Simulation summary

Compound  Space group  System  Theory  Remark  Result
Co₃Ga(100) slab  I4/mmm  3.6 Å film  hybrid DFT (HSE06)  doubtful: it includes the strain energy of another functional's geometry  surface energy per unit area 1.55 J/m^2
Si₇C(100) slab  I4̄2m  10.3 Å film  DFT (r2SCAN)  -  theoretical Eg^dir 0.247 eV